Relaxed structures from a DFT study of V at the Σ3 (111)[1-10] symmetric tilt grain boundary in fcc Cu

They can include metastable forms and reference structures, such as a clean host or a free molecule. Learned potentials proposed many of the starting structures, and made any amorphous part.

A periodic cell (Cu143V, net moment 2.7 μB), relaxed in r2SCAN with the first 12 atoms held:
144
Lattice="7.5851 -4.3793 0 7.5851 4.3793 0 0 0 24.7719" pbc="T T T"
Cu 5.057 -2.19 0
Cu 7.585 -2.19 0
Cu 10.113 -2.19 0
Cu 1.264 0 0
Cu 3.793 0 0
Cu 6.321 0 0
Cu 8.849 0 0
Cu 11.378 0 0
Cu 13.906 0 0
Cu 5.057 2.19 0
Cu 7.585 2.19 0
Cu 10.113 2.19 0
Cu 6.315 -2.916 2.066
Cu 8.843 -2.916 2.066
Cu 2.523 -0.727 2.065
Cu 5.049 -0.726 2.064
Cu 7.579 -0.727 2.066
Cu 10.107 -0.728 2.064
Cu 12.636 -0.726 2.066
Cu 3.788 1.463 2.065
Cu 6.315 1.463 2.065
Cu 8.843 1.463 2.066
Cu 11.371 1.463 2.065
Cu 7.58 3.654 2.064
Cu 7.574 -3.642 4.127
Cu 3.781 -1.455 4.126
Cu 6.305 -1.451 4.122
Cu 8.837 -1.454 4.126
Cu 11.368 -1.454 4.126
Cu 2.518 0.736 4.121
Cu 5.047 0.737 4.126
Cu 7.574 0.736 4.128
Cu 10.103 0.731 4.122
Cu 12.631 0.736 4.128
Cu 6.315 2.928 4.122
Cu 8.839 2.924 4.126
Cu 5.038 -2.179 6.192
Cu 7.559 -2.175 6.178
Cu 10.098 -2.182 6.181
Cu 1.249 0.009 6.181
Cu 3.777 0.008 6.181
Cu 6.302 0.01 6.192
Cu 8.833 0.004 6.192
Cu 11.362 0.004 6.192
Cu 13.894 0.011 6.192
Cu 5.052 2.204 6.178
Cu 7.573 2.2 6.192
Cu 10.098 2.186 6.178
Cu 8.814 -2.9 8.229
Cu 2.509 -0.738 8.229
Cu 3.789 1.479 8.229
Cu 6.294 -2.903 8.253
Cu 5.029 -0.715 8.261
Cu 7.557 -0.716 8.253
Cu 10.094 -0.731 8.259
Cu 12.633 -0.716 8.253
Cu 6.31 1.476 8.253
Cu 8.832 1.46 8.253
Cu 11.357 1.46 8.253
Cu 7.575 3.666 8.259
Cu 7.535 -3.637 10.322
Cu 3.783 -1.472 10.321
Cu 6.298 -1.447 10.322
Cu 8.812 -1.424 10.322
Cu 11.37 -1.423 10.321
V 2.506 0.742 10.326
Cu 5.062 0.743 10.321
Cu 7.562 0.742 10.32
Cu 10.091 0.742 10.322
Cu 12.619 0.743 10.32
Cu 6.298 2.932 10.322
Cu 8.812 2.906 10.321
Cu 5.037 -2.179 12.394
Cu 7.566 -2.18 12.391
Cu 10.086 -2.154 12.418
Cu 1.219 0.005 12.418
Cu 3.783 0.005 12.419
Cu 6.301 0.01 12.394
Cu 8.822 0.024 12.394
Cu 11.35 0.024 12.393
Cu 13.871 0.01 12.394
Cu 5.021 2.199 12.391
Cu 7.55 2.2 12.393
Cu 10.087 2.215 12.391
Cu 7.558 -3.636 14.473
Cu 3.773 -1.454 14.472
Cu 6.299 -1.448 14.457
Cu 8.823 -1.444 14.473
Cu 11.361 -1.444 14.471
Cu 2.508 0.741 14.467
Cu 5.042 0.743 14.472
Cu 7.563 0.741 14.46
Cu 10.092 0.74 14.458
Cu 12.621 0.742 14.46
Cu 6.301 2.932 14.458
Cu 8.827 2.925 14.471
Cu 6.301 -2.908 16.525
Cu 8.833 -2.91 16.526
Cu 2.512 -0.722 16.525
Cu 5.04 -0.721 16.525
Cu 7.565 -0.72 16.525
Cu 10.097 -0.722 16.527
Cu 12.629 -0.719 16.525
Cu 3.777 1.469 16.525
Cu 6.307 1.472 16.525
Cu 8.833 1.464 16.525
Cu 11.36 1.465 16.525
Cu 7.569 3.659 16.527
Cu 5.041 -2.181 18.587
Cu 7.571 -2.182 18.586
Cu 10.1 -2.182 18.586
Cu 1.251 0.007 18.586
Cu 3.779 0.008 18.585
Cu 6.305 0.009 18.587
Cu 8.835 0.006 18.587
Cu 11.364 0.007 18.587
Cu 13.893 0.009 18.587
Cu 5.043 2.198 18.585
Cu 7.572 2.198 18.587
Cu 10.099 2.197 18.585
Cu 7.575 -3.643 20.648
Cu 3.781 -1.453 20.648
Cu 6.31 -1.454 20.647
Cu 8.839 -1.454 20.648
Cu 11.367 -1.454 20.648
Cu 2.518 0.736 20.645
Cu 5.045 0.737 20.648
Cu 7.574 0.736 20.646
Cu 10.103 0.736 20.648
Cu 12.631 0.736 20.646
Cu 6.31 2.926 20.648
Cu 8.839 2.926 20.648
Cu 6.315 -2.916 22.706
Cu 8.844 -2.917 22.707
Cu 2.522 -0.725 22.707
Cu 5.051 -0.726 22.707
Cu 7.579 -0.726 22.707
Cu 10.107 -0.727 22.707
Cu 12.635 -0.726 22.707
Cu 3.786 1.463 22.707
Cu 6.315 1.463 22.708
Cu 8.843 1.464 22.707
Cu 11.372 1.463 22.708
Cu 7.579 3.653 22.707

A periodic cell (Cu143V, net moment 2.8 μB), relaxed in r2SCAN with the first 12 atoms held:
144
Lattice="7.5851 -4.3793 0 7.5851 4.3793 0 0 0 24.7719" pbc="T T T"
Cu 5.057 -2.19 0
Cu 7.585 -2.19 0
Cu 10.113 -2.19 0
Cu 1.264 0 0
Cu 3.793 0 0
Cu 6.321 0 0
Cu 8.849 0 0
Cu 11.378 0 0
Cu 13.906 0 0
Cu 5.057 2.19 0
Cu 7.585 2.19 0
Cu 10.113 2.19 0
Cu 6.315 -2.916 2.064
Cu 8.844 -2.916 2.065
Cu 2.522 -0.726 2.065
Cu 5.051 -0.727 2.066
Cu 7.579 -0.726 2.065
Cu 10.107 -0.726 2.065
Cu 12.636 -0.727 2.066
Cu 3.787 1.463 2.064
Cu 6.315 1.463 2.065
Cu 8.843 1.463 2.064
Cu 11.372 1.463 2.066
Cu 7.58 3.653 2.065
Cu 7.573 -3.642 4.124
Cu 3.78 -1.452 4.123
Cu 6.31 -1.453 4.126
Cu 8.838 -1.455 4.124
Cu 11.367 -1.453 4.126
Cu 2.518 0.737 4.125
Cu 5.045 0.736 4.125
Cu 7.574 0.736 4.126
Cu 10.102 0.737 4.125
Cu 12.631 0.737 4.126
Cu 6.311 2.927 4.124
Cu 8.838 2.925 4.125
Cu 5.036 -2.178 6.183
Cu 7.568 -2.18 6.186
Cu 10.1 -2.18 6.186
Cu 1.249 0.009 6.18
Cu 3.778 0.01 6.186
Cu 6.305 0.009 6.191
Cu 8.834 0.004 6.183
Cu 11.362 0.009 6.191
Cu 13.89 0.01 6.186
Cu 5.046 2.201 6.183
Cu 7.57 2.197 6.186
Cu 10.098 2.197 6.186
Cu 6.29 -2.901 8.237
Cu 8.829 -2.908 8.239
Cu 2.509 -0.718 8.239
Cu 3.783 1.478 8.238
Cu 8.829 1.459 8.238
Cu 7.565 3.661 8.239
Cu 5.032 -0.716 8.254
Cu 7.565 -0.724 8.254
Cu 10.093 -0.723 8.255
Cu 12.627 -0.715 8.254
Cu 6.305 1.474 8.255
Cu 11.354 1.475 8.254
Cu 7.544 -3.625 10.284
Cu 8.824 -1.462 10.323
Cu 3.754 -1.437 10.325
Cu 6.283 -1.442 10.312
Cu 11.366 -1.442 10.312
Cu 7.564 0.732 10.312
Cu 10.086 0.732 10.312
Cu 2.519 0.753 10.285
Cu 5.041 0.753 10.312
Cu 12.607 0.754 10.312
Cu 6.31 2.943 10.324
Cu 8.824 2.917 10.285
Cu 5.015 -2.165 12.387
Cu 7.528 -2.154 12.387
Cu 10.111 -2.153 12.386
V 1.234 0.018 12.387
Cu 3.791 0.032 12.386
Cu 6.291 0.017 12.386
Cu 8.82 0.004 12.386
Cu 11.348 0.018 12.386
Cu 13.847 0.032 12.387
Cu 5.039 2.214 12.386
Cu 7.553 2.174 12.387
Cu 10.085 2.176 12.386
Cu 8.825 -1.462 14.449
Cu 3.754 -1.437 14.449
Cu 6.311 2.942 14.449
Cu 7.544 -3.625 14.49
Cu 6.284 -1.442 14.461
Cu 11.366 -1.442 14.46
Cu 7.564 0.731 14.46
Cu 10.087 0.732 14.46
Cu 2.52 0.753 14.487
Cu 5.042 0.752 14.46
Cu 12.608 0.753 14.461
Cu 8.825 2.916 14.487
Cu 6.291 -2.902 16.537
Cu 8.831 -2.908 16.534
Cu 2.509 -0.719 16.533
Cu 5.033 -0.716 16.519
Cu 7.566 -0.725 16.518
Cu 10.094 -0.723 16.518
Cu 12.628 -0.715 16.518
Cu 3.784 1.478 16.534
Cu 6.306 1.474 16.518
Cu 8.83 1.458 16.534
Cu 11.354 1.474 16.519
Cu 7.566 3.66 16.534
Cu 5.036 -2.178 18.59
Cu 7.569 -2.18 18.587
Cu 10.1 -2.179 18.587
Cu 1.249 0.009 18.592
Cu 3.778 0.01 18.585
Cu 6.305 0.009 18.582
Cu 8.834 0.003 18.59
Cu 11.363 0.009 18.582
Cu 13.89 0.01 18.587
Cu 5.046 2.202 18.59
Cu 7.57 2.197 18.587
Cu 10.098 2.197 18.585
Cu 7.573 -3.642 20.648
Cu 3.779 -1.452 20.649
Cu 6.309 -1.453 20.647
Cu 8.837 -1.454 20.649
Cu 11.366 -1.453 20.647
Cu 2.517 0.738 20.648
Cu 5.045 0.737 20.646
Cu 7.573 0.736 20.647
Cu 10.101 0.737 20.646
Cu 12.63 0.737 20.647
Cu 6.31 2.927 20.649
Cu 8.837 2.925 20.648
Cu 6.315 -2.916 22.708
Cu 8.843 -2.916 22.707
Cu 2.521 -0.725 22.707
Cu 5.05 -0.726 22.707
Cu 7.579 -0.726 22.707
Cu 10.106 -0.726 22.707
Cu 12.635 -0.726 22.707
Cu 3.786 1.464 22.709
Cu 6.314 1.464 22.707
Cu 8.843 1.464 22.709
Cu 11.371 1.464 22.707
Cu 7.579 3.653 22.707

A slab (Cu143V, net moment 2.7 μB), relaxed in r2SCAN with the first 12 atoms held:
144
Lattice="7.5851 -4.3793 0 7.5851 4.3793 0 0 0 35.64" pbc="T T F"
Cu 5.057 -2.19 18.85
Cu 7.586 -2.19 18.85
Cu 10.114 -2.19 18.85
Cu 1.265 0 18.85
Cu 3.793 0 18.85
Cu 6.322 0 18.85
Cu 8.85 0 18.85
Cu 11.378 0 18.85
Cu 13.907 0 18.85
Cu 5.057 2.189 18.85
Cu 7.586 2.189 18.85
Cu 10.114 2.189 18.85
Cu 1.263 0.023 6.394
Cu 7.564 2.178 6.394
Cu 10.133 2.178 6.394
Cu 5.072 -2.201 6.468
Cu 7.586 -2.169 6.469
Cu 10.11 -2.17 6.47
Cu 3.783 -0.005 6.478
Cu 6.302 -0.007 6.47
Cu 8.848 0.01 6.478
Cu 11.395 -0.008 6.468
Cu 13.913 -0.004 6.476
Cu 5.039 2.178 6.469
V 8.847 2.92 8.431
Cu 7.571 -3.622 8.51
Cu 3.82 -1.463 8.51
Cu 6.319 -1.459 8.525
Cu 8.847 -1.458 8.518
Cu 11.376 -1.459 8.525
Cu 5.053 0.73 8.518
Cu 7.566 0.708 8.511
Cu 10.13 0.707 8.51
Cu 12.641 0.73 8.517
Cu 2.538 0.757 8.511
Cu 6.29 2.918 8.51
Cu 6.314 -2.918 10.583
Cu 8.85 -2.929 10.573
Cu 2.536 -0.726 10.585
Cu 5.062 -0.725 10.583
Cu 7.588 -0.737 10.583
Cu 10.112 -0.738 10.583
Cu 12.637 -0.725 10.583
Cu 3.8 1.46 10.583
Cu 6.329 1.464 10.573
Cu 8.85 1.451 10.585
Cu 11.37 1.464 10.572
Cu 7.577 3.654 10.585
Cu 5.052 -2.187 12.645
Cu 7.583 -2.193 12.645
Cu 10.111 -2.192 12.645
Cu 1.262 0 12.648
Cu 6.322 0.003 12.645
Cu 11.373 0.003 12.645
Cu 5.058 2.193 12.645
Cu 7.584 2.191 12.648
Cu 10.111 2.191 12.648
Cu 3.796 0.005 12.653
Cu 8.847 -0.006 12.653
Cu 13.899 0.004 12.654
Cu 7.583 -3.649 14.713
Cu 3.791 -1.459 14.713
Cu 6.319 -1.459 14.713
Cu 8.848 -1.462 14.717
Cu 11.376 -1.459 14.713
Cu 2.527 0.731 14.714
Cu 5.058 0.732 14.717
Cu 7.584 0.731 14.714
Cu 10.111 0.731 14.713
Cu 12.637 0.733 14.717
Cu 6.319 2.92 14.714
Cu 8.848 2.92 14.716
Cu 6.319 -2.918 16.779
Cu 8.847 -2.919 16.78
Cu 2.526 -0.728 16.779
Cu 5.054 -0.729 16.779
Cu 7.582 -0.728 16.779
Cu 10.111 -0.728 16.779
Cu 12.64 -0.729 16.779
Cu 3.79 1.461 16.779
Cu 6.32 1.462 16.78
Cu 8.847 1.461 16.779
Cu 11.374 1.462 16.78
Cu 7.583 3.651 16.779
Cu 6.322 -2.92 20.92
Cu 8.851 -2.92 20.92
Cu 2.529 -0.731 20.921
Cu 5.058 -0.731 20.92
Cu 7.586 -0.73 20.92
Cu 10.115 -0.73 20.92
Cu 12.643 -0.731 20.92
Cu 3.794 1.459 20.921
Cu 6.322 1.459 20.92
Cu 8.851 1.46 20.921
Cu 11.379 1.459 20.92
Cu 7.587 3.648 20.921
Cu 7.587 -3.65 22.986
Cu 3.794 -1.461 22.986
Cu 6.323 -1.461 22.986
Cu 8.851 -1.461 22.985
Cu 11.38 -1.461 22.986
Cu 2.53 0.729 22.986
Cu 5.059 0.729 22.985
Cu 7.587 0.729 22.986
Cu 10.116 0.729 22.986
Cu 12.644 0.729 22.985
Cu 6.323 2.918 22.986
Cu 8.851 2.919 22.987
Cu 5.058 -2.19 25.052
Cu 7.587 -2.19 25.052
Cu 10.115 -2.19 25.052
Cu 1.266 -0.001 25.052
Cu 3.794 -0.001 25.051
Cu 6.322 0 25.052
Cu 8.851 -0.001 25.051
Cu 11.379 -0.001 25.052
Cu 13.907 0 25.051
Cu 5.058 2.189 25.052
Cu 7.587 2.189 25.052
Cu 10.115 2.189 25.052
Cu 6.32 -2.919 27.111
Cu 8.849 -2.919 27.111
Cu 2.528 -0.729 27.111
Cu 5.056 -0.729 27.111
Cu 7.585 -0.729 27.111
Cu 10.113 -0.729 27.111
Cu 12.641 -0.729 27.111
Cu 3.792 1.46 27.111
Cu 6.32 1.46 27.111
Cu 8.849 1.46 27.111
Cu 11.377 1.46 27.111
Cu 7.584 3.65 27.111
Cu 7.587 -3.65 29.153
Cu 3.794 -1.46 29.153
Cu 6.323 -1.461 29.153
Cu 8.851 -1.461 29.153
Cu 11.379 -1.461 29.153
Cu 2.53 0.729 29.153
Cu 5.058 0.729 29.153
Cu 7.587 0.729 29.153
Cu 10.115 0.729 29.153
Cu 12.643 0.729 29.153
Cu 6.323 2.919 29.153
Cu 8.851 2.919 29.153

A slab (Cu143V, net moment 3 μB), relaxed in r2SCAN with the first 12 atoms held:
144
Lattice="7.5851 -4.3793 0 7.5851 4.3793 0 0 0 35.64" pbc="T T F"
Cu 5.057 -2.19 18.85
Cu 7.586 -2.19 18.85
Cu 10.114 -2.19 18.85
Cu 1.265 0 18.85
Cu 3.793 0 18.85
Cu 6.322 0 18.85
Cu 8.85 0 18.85
Cu 11.378 0 18.85
Cu 13.907 0 18.85
Cu 5.057 2.189 18.85
Cu 7.586 2.189 18.85
Cu 10.114 2.189 18.85
Cu 5.055 -2.188 6.481
Cu 7.583 -2.188 6.481
Cu 10.112 -2.188 6.481
Cu 1.262 0.002 6.481
Cu 3.791 0.002 6.481
Cu 6.319 0.001 6.481
Cu 8.847 0.001 6.481
Cu 11.376 0.001 6.481
Cu 13.904 0.002 6.481
Cu 5.055 2.191 6.481
Cu 7.583 2.191 6.481
Cu 10.112 2.191 6.481
Cu 7.582 -3.647 8.523
Cu 3.789 -1.458 8.523
Cu 6.318 -1.458 8.523
Cu 8.846 -1.458 8.523
Cu 11.374 -1.458 8.523
Cu 2.525 0.732 8.523
Cu 5.054 0.732 8.523
Cu 7.582 0.732 8.523
Cu 10.11 0.732 8.523
Cu 12.639 0.732 8.523
Cu 6.318 2.922 8.523
Cu 8.846 2.922 8.523
Cu 6.321 -2.919 10.582
Cu 8.849 -2.919 10.582
Cu 2.528 -0.73 10.582
Cu 5.057 -0.73 10.582
Cu 7.585 -0.73 10.582
Cu 10.114 -0.729 10.582
Cu 12.642 -0.73 10.582
Cu 3.793 1.46 10.582
Cu 6.321 1.46 10.582
Cu 8.85 1.46 10.582
Cu 11.378 1.46 10.582
Cu 7.585 3.65 10.582
Cu 5.056 -2.189 12.648
Cu 7.584 -2.189 12.648
Cu 10.113 -2.189 12.647
Cu 1.264 0.001 12.647
Cu 3.792 0.001 12.647
Cu 6.32 0 12.648
Cu 8.849 0.001 12.648
Cu 11.377 0.001 12.648
Cu 13.905 0 12.648
Cu 5.056 2.19 12.648
Cu 7.584 2.19 12.648
Cu 10.113 2.19 12.648
Cu 7.583 -3.648 14.714
Cu 3.791 -1.458 14.714
Cu 6.319 -1.458 14.715
Cu 8.847 -1.458 14.714
Cu 11.376 -1.458 14.714
Cu 2.526 0.731 14.713
Cu 5.055 0.731 14.714
Cu 7.583 0.731 14.715
Cu 10.111 0.731 14.715
Cu 12.64 0.731 14.715
Cu 6.319 2.921 14.715
Cu 8.847 2.921 14.714
Cu 6.319 -2.918 16.78
Cu 8.848 -2.918 16.779
Cu 2.526 -0.728 16.779
Cu 5.055 -0.729 16.78
Cu 7.583 -0.729 16.78
Cu 10.111 -0.728 16.779
Cu 12.64 -0.728 16.78
Cu 3.79 1.461 16.779
Cu 6.318 1.461 16.78
Cu 8.847 1.461 16.78
Cu 11.376 1.462 16.78
Cu 7.583 3.651 16.78
Cu 6.323 -2.921 20.921
Cu 8.851 -2.92 20.921
Cu 2.529 -0.73 20.921
Cu 5.058 -0.73 20.92
Cu 7.587 -0.731 20.921
Cu 10.114 -0.731 20.92
Cu 12.642 -0.73 20.921
Cu 3.793 1.459 20.921
Cu 6.321 1.458 20.921
Cu 8.85 1.46 20.921
Cu 11.379 1.46 20.921
Cu 7.587 3.649 20.92
Cu 7.587 -3.65 22.987
Cu 3.792 -1.459 22.986
Cu 6.321 -1.459 22.984
Cu 8.851 -1.461 22.987
Cu 11.378 -1.461 22.986
Cu 2.529 0.73 22.988
Cu 5.056 0.73 22.986
Cu 7.586 0.73 22.986
Cu 10.114 0.729 22.983
Cu 12.643 0.729 22.986
Cu 6.323 2.92 22.983
Cu 8.851 2.92 22.986
Cu 5.054 -2.187 25.05
Cu 7.584 -2.189 25.05
Cu 10.115 -2.191 25.054
Cu 1.266 0 25.054
Cu 3.793 0 25.054
Cu 6.318 0.001 25.05
Cu 8.851 -0.005 25.051
Cu 11.378 -0.005 25.051
Cu 13.911 0.002 25.051
Cu 5.06 2.191 25.051
Cu 7.59 2.192 25.051
Cu 10.114 2.187 25.051
Cu 6.315 -2.913 27.107
Cu 8.85 -2.92 27.123
Cu 2.529 -0.728 27.123
Cu 5.049 -0.725 27.116
Cu 7.577 -0.727 27.107
Cu 10.114 -0.739 27.116
Cu 12.65 -0.729 27.107
Cu 3.791 1.459 27.123
Cu 6.327 1.466 27.106
Cu 8.852 1.452 27.107
Cu 11.375 1.451 27.106
Cu 7.593 3.654 27.116
Cu 7.543 -3.648 29.165
Cu 3.816 -1.499 29.164
Cu 6.322 -1.46 29.163
Cu 8.828 -1.424 29.165
Cu 11.402 -1.424 29.165
Cu 5.103 0.73 29.164
Cu 7.588 0.729 29.156
Cu 10.116 0.728 29.162
Cu 12.644 0.729 29.156
Cu 6.324 2.919 29.162
Cu 8.831 2.88 29.165
V 2.531 0.729 29.329
